Simulation summary

r2SCAN-D4//ωB97X-D3(BJ) run on gas-phase dissociative electron attachment e⁻ + TaCl(OEt) → Ta(OEt) + Cl⁻ (remark: not checked against measurements; a ground state's spin is unsure) finished: thermodynamic threshold (T = 0 K) = 2.14 eV
ωB97M-V//ωB97X-D3(BJ) run on gas-phase reaction e + In(OH) → OH⁺ + In + 2e (remark: not checked against measurements) finished: thermodynamic threshold (T = 0 K) = 16.97 eV
r2SCAN-D4//ωB97X-D3(BJ) run on the gas-phase dissociative ionization e⁻ + Hguan → (CH3)2NC(NH)NCH(CH3)2 + iPr⁺ + 2 e⁻, parent molecule: N,N'-diisopropyl-N'',N''-dimethylguanidine finished: thermodynamic threshold (T = 0 K) = 10.31 eV
B2GP-PLYP-D3(BJ)//ωB97X-D3(BJ) run on the gas-phase dissociative ionization e⁻ + P(vinyl) → P⁺ + C2H3 + 2 e⁻ (remark: not checked against measurements) finished: thermodynamic threshold (T = 0 K) = 13.90 eV
B2GP-PLYP-D3(BJ)//ωB97X-D3(BJ) run on the gas-phase dissociative ionization e⁻ + RhOF → RhF⁺ + O + 2 e⁻ (remark: not checked against measurements) finished: thermodynamic threshold (T = 0 K) = 13.50 eV
B2GP-PLYP-D3(BJ)//ωB97X-D3(BJ) run on dissociative ionization of gas-phase WO2F2 by electron impact to give WOF2⁺ + O + 2e⁻ (remark: not checked against measurements) finished: thermodynamic threshold (T = 0 K) = 16.40 eV
PBE0-D3(BJ)//ωB97X-D3(BJ) run on the gas-phase dissociative electron attachment e⁻ + RhCl2 → RhCl + Cl⁻ (remark: not checked against measurements) finished: thermodynamic threshold (T = 0 K) = -0.30 eV
B2GP-PLYP-D3(BJ)//ωB97X-D3(BJ) run on gas-phase dissociative ionization e⁻ + IrCp(CO)(CNMe) → IrCp(CNMe) + CO⁺ + 2 e⁻, CNMe: methyl isocyanide (remark: not checked against measurements; a ground state's spin is unsure) finished: thermodynamic threshold (T = 0 K) = 17.31 eV
r2SCAN-D4//ωB97X-D3(BJ) run on the gas-phase dissociative electron attachment e⁻ + ZrOI2 → ZrOI + I⁻ (remark: not checked against measurements) finished: thermodynamic threshold (T = 0 K) = 0.59 eV
PBE0-D3(BJ)//ωB97X-D3(BJ) run on electron-attachment-induced fragmentation of vapor-phase BHCl into BH⁻ and neutral Cl (remark: not checked against measurements) finished: thermodynamic threshold (T = 0 K) = 4.39 eV
ωB97M-V//ωB97X-D3(BJ) run on appearance of Br⁺ from gaseous SiH2ClBr under electron impact (co-products: SiH2Cl + 2 e⁻) (remark: not checked against measurements) finished: thermodynamic threshold (T = 0 K) = 15.67 eV
PBE0-D3(BJ)//ωB97X-D3(BJ) run on the gas-phase dissociative ionization e⁻ + Ir(CO)(N2) → Ir(CO) + N2⁺ + 2 e⁻ (remark: not checked against measurements) finished: thermodynamic threshold (T = 0 K) = 16.95 eV
r2SCAN-D4//ωB97X-D3(BJ) run on gas-phase ion-pair formation e⁻ + GaMe2(dmae) → GaMe2⁻ + dmae⁺ (rearranged) + e⁻, dmae: 2-dimethylaminoethoxo (remark: not checked against measurements) finished: thermodynamic threshold (T = 0 K) = 8.68 eV
CCSD(T)//ωB97X-D3(BJ) run on gas-phase dissociative ionization e⁻ + i-Si4H10 → SiH(SiH3)2⁺ + SiH3 + 2 e⁻ (remark: not checked against measurements) finished: thermodynamic threshold (T = 0 K) = 10.53 eV
B2GP-PLYP-D3(BJ)//ωB97X-D3(BJ) run on the gas-phase dissociative ionization e⁻ + BHCl2 → BHCl + Cl⁺ + 2 e⁻ (remark: not checked against measurements) finished: thermodynamic threshold (T = 0 K) = 18.03 eV
B2GP-PLYP-D3(BJ)//ωB97X-D3(BJ) run on gas-phase ion-pair formation e⁻ + Si(NMe2)2(NEtMe) → Si(NMe2)(NEtMe)⁺ + NMe2⁻ + e⁻ (remark: not checked against measurements) finished: thermodynamic threshold (T = 0 K) = 8.83 eV
PBE0-D3(BJ)//ωB97X-D3(BJ) run on gas-phase ion-pair formation e⁻ + SnH2(vinyl) → SnH2⁺ (as loosely held pieces) + C2H3⁻ + e⁻ (remark: not checked against measurements) finished: thermodynamic threshold (T = 0 K) = 9.32 eV
CCSD(T)//ωB97X-D3(BJ) run on the gas-phase ion-pair formation e⁻ + SiBr2I2 → SiBrI2⁺ + Br⁻ + e⁻ (remark: not checked against measurements) finished: thermodynamic threshold (T = 0 K) = 7.66 eV
B2GP-PLYP-D3(BJ)//ωB97X-D3(BJ) run on gas-phase dissociative ionization e⁻ + Ge(allyl)2 → Ge(allyl)⁺ + allyl + 2 e⁻ (remark: not checked against measurements) finished: thermodynamic threshold (T = 0 K) = 8.67 eV
CCSD(T)//ωB97X-D3(BJ) run on dissociative ionization of gas-phase ZnFBr by electron impact to give ZnBr⁺ + F + 2e⁻ (remark: not checked against measurements) finished: thermodynamic threshold (T = 0 K) = 13.89 eV
B2GP-PLYP-D3(BJ)//ωB97X-D3(BJ) run on the gas-phase ion-pair formation e⁻ + GaMe3(OH2) → GaMe3⁻ + H2O⁺ + e⁻ (remark: not checked against measurements) finished: thermodynamic threshold (T = 0 K) = 13.04 eV
CCSD(T)//ωB97X-D3(BJ) run on the gas-phase dissociative ionization e⁻ + MoO → Mo + O⁺ + 2 e⁻ (remark: not checked against measurements; some of this molecule's thresholds have a large triples correction) finished: thermodynamic threshold (T = 0 K) = 18.84 eV
ωB97M-V//ωB97X-D3(BJ) run on dissociative ionization of gas-phase MoO2F by electron impact to give MoOF⁺ + O + 2e⁻ (remark: not checked against measurements; unsure, as CCSD(T) disagrees) finished: thermodynamic threshold (T = 0 K) = 14.49 eV
PBE0-D3(BJ)//ωB97X-D3(BJ) run on the gas-phase dissociative ionization e⁻ + ZnH(iPr) → Zn(iPr)⁺ + H + 2 e⁻ (remark: not checked against measurements) finished: thermodynamic threshold (T = 0 K) = 9.83 eV
CCSD(T)//ωB97X-D3(BJ) run on gas-phase ion-pair formation e⁻ + AlCl(NMe2) → AlCl⁻ + NMe2⁺ + e⁻ (remark: not checked against measurements; a ground state's spin is unsure; the ion is taken intact, though it has a lower isomer) finished: thermodynamic threshold (T = 0 K) = 10.73 eV
r2SCAN-D4//ωB97X-D3(BJ) run on gas-phase dissociative ionization e⁻ + Rh(MeCp)(C4H6) → Rh(MeCp) + 1,3-C4H6⁺ + 2 e⁻, ligand: butadiene (remark: not checked against measurements) finished: thermodynamic threshold (T = 0 K) = 12.19 eV
r2SCAN-D4//ωB97X-D3(BJ) run on electron-impact ion-pair formation from gas-phase GeF(NH2)2 yielding GeF(NH2)⁺ and NH2⁻ (remark: not checked against measurements) finished: thermodynamic threshold (T = 0 K) = 10.44 eV
r2SCAN-D4//ωB97X-D3(BJ) run on gas-phase ion-pair formation e⁻ + AlMe3 → AlMe2⁺ + CH3⁻ + e⁻ (remark: not checked against measurements) finished: thermodynamic threshold (T = 0 K) = 9.64 eV
PBE0-D3(BJ)//ωB97X-D3(BJ) run on gas-phase dissociative ionization e⁻ + ZrCl(OMe) → ZrCl⁺ + OCH3 + 2 e⁻ (remark: not checked against measurements; a ground state's spin is unsure) finished: thermodynamic threshold (T = 0 K) = 11.64 eV
r2SCAN-D4//ωB97X-D3(BJ) run on gas-phase ion-pair formation e⁻ + CH2tBu → Me2C=CH2⁺ + CH3⁻ + e⁻, parent molecule: neopentyl radical (remark: not checked against measurements) finished: thermodynamic threshold (T = 0 K) = 9.71 eV
ωB97M-V//ωB97X-D3(BJ) run on capture of a free electron by vapor-phase HfCl4(OH2) with dissociation to HfCl4⁻ + H2O (remark: not checked against measurements) finished: thermodynamic threshold (T = 0 K) = -0.53 eV
PBE0-D3(BJ)//ωB97X-D3(BJ) run on the gas-phase ion-pair formation e⁻ + MnH(CO)3 → MnH(CO)2⁻ + CO⁺ + e⁻ (remark: not checked against measurements; a ground state's spin is unsure) finished: thermodynamic threshold (T = 0 K) = 13.61 eV